Computed values

| Crystal | Space group | Case | Method | Remark | Result |
|---|---|---|---|---|---|
| Ca2Sc6O | Fm-3m | - | PBEsol | - | density of states within about 0.2 eV of the Fermi energy 1.525 states/eV per atom; modulus of rigidity (Hill average) 16.65 GPa; Young's modulus E in the Hill approximation 44.17 GPa; c11 49.85 GPa; c12 38.60 GPa; c44 33.09 GPa |
| Si2SeS3 | C2 | - | r²SCAN | - | mean interatomic distance between sulfur and its 2 nearest neighbouring atoms 2.140 Å; mean interatomic distance between selenium and its 2 nearest neighbouring atoms 2.276 Å |
| ScO2 (scandium dioxide) | C2/m, no. 12 | uniaxial strain ∥ [100]: +3% | optB88-vdW | - | volume per atom 10.8 Å³ per atom |
| AgF (argentous fluoride) | I4/mmm, no. 139 | with the lattice vectors of HgF | r2SCAN+rVV10 | - | min. optical phonon freq. at Γ (imag. as negative) 31.61 cm⁻¹ |
| AuAsO2 | P21/m, no. 11 | biaxial ε∥ = -1.6%, (001) plane | PBEsol | - | volume per atom 14.3 Å³ per atom |
| InCoF6 | R-3 | - | HSE06 | - | total magnetic moment per atom 0.50 Bohr magnetons per atom |
| LaInGe | C2/m, no. 12 | - | r²SCAN | - | density of states within about 0.2 eV of the Fermi energy 0.441 states/eV per atom; direction-averaged ωp 2.479 eV; bulk resistivity × MFP, directional mean 41.51 10⁻¹⁶ Ω m² |
| Ba4Y3BiO10 | P1, no. 1 | - | r²SCAN | - | modulus of rigidity (Hill average) 19.14 GPa; Young's modulus E in the Hill approximation 50.60 GPa; VRH Poisson's ratio 0.322; longitudinal sound velocity vl (polycrystalline) 3.695 km/s; polycrystalline shear wave velocity 1.893 km/s |
| KTaAs2 | I-42d, no. 122 | biaxial ε∥ = +0.8%, (001) plane | r²SCAN | - | min. optical phonon freq. at Γ (imag. as negative) 24.87 cm⁻¹ |
| YPd3Al2 | P6/mmm, no. 191 | - | PBEsol | - | volume per atom 17.1 Å³ per atom |
| Ge2N2S | I4/mmm, no. 139 | - | HSE06 | - | min. optical phonon freq. at Γ (imag. as negative) -214.4 cm⁻¹ |
| Cu2Ag | P4/nmm, no. 129 | - | PET-OMat-S (machine-learned potential) | - | min. optical phonon freq. at Γ (imag. as negative) 51.58 cm⁻¹ |
| Mg3Hf2TiIr3Ga3 | Imm2, no. 44 | ε_biax = +3.6% in the (001) plane, all other strains zero | r²SCAN | doubtful | static k value 42.9 |
| ZrMo2N3 | P-6m2, no. 187 | - | GAM | - | volume per atom 10.8 Å³ per atom |
| Li3AgSr4As4 | I-42m, no. 121 | - | SOGGA | - | bulk modulus 48 GPa |
| Mo2RuNi | Cmmm, no. 65 | - | PBEsol | - | electrical resistivity at 300 K 12.4 μΩ·cm |
| Ag2ZnSiS2Se2 | Fmm2, no. 42 | - | PBEsol | - | bulk modulus 67 GPa |
| Mg2Cu3Bi | R-3m, no. 166 | - | PBEsol | - | min. optical phonon freq. at Γ (imag. as negative) 56.37 cm⁻¹ |
| In4Al4PAs7 | R3m, no. 160 | - | r²SCAN | - | E_f -0.49 eV/atom |
| Sr3InO | Pm-3m, no. 221 | - | LDA | - | volume per atom 26.1 Å³ per atom |
| LaGaSi2 | P-3m1, no. 164 | - | PBEsol | - | volume per atom 21.0 Å³ per atom |
| ZnGaPO | Pca21, no. 29 | - | PBEsol | - | calculated bandgap energy 0.95 eV |
| RbIrSe2 | P-3m1, no. 164 | - | DSH | - | calculated bandgap energy 2.32 eV |
| AlBAs2 | R3m, no. 160 | biaxial ε∥ = +2%, (0001) plane | PBEsol | - | calculated lowest direct band-gap energy E_dir 0.386 eV |
| ZnAlAsS | R3m, no. 160 | biaxial ε∥ = +1%, (10-10) plane | HSEsol | - | calculated lowest direct band-gap energy E_dir 2.001 eV |
| BaAsF | Cmcm, no. 63 | ε_biax = +2% in the (001) plane, all other strains zero | r2SCAN+SOC | doubtful | density of states within about 0.2 eV of the Fermi energy 0.171 states/eV per atom |
| LuSi2NbO8 | I-4m2, no. 119 | - | PBEsol | doubtful: two programs disagree under PBEsol | mh* (harmonic average over directions) 4.524 m0 |
| Hg3ZnS3Se | Pm, no. 6 | - | MACE-MPA-0 (machine-learned potential) | - | Debye temperature derived from elastic moduli 173.2 K |
| BiZnAsO | R-3m, no. 166 | - | mBEEF | - | CBM effective mass 0.17 m0 |
| ScSe (scandium monoselenide) | P63mc, no. 186 | - | HSE06 | doubtful: it includes the strain energy of another functional's geometry | E_f -1.32 eV/atom |
| CdHgZn2Te4 | P-42m, no. 111 | - | DD-RSH-CAM | - | calculated lowest direct band-gap energy E_dir 1.469 eV |
| VCo3Al2 | P4/mmm, no. 123 | - | mBEEF | doubtful: it includes the strain energy of another functional's geometry | E_f -0.55 eV/atom |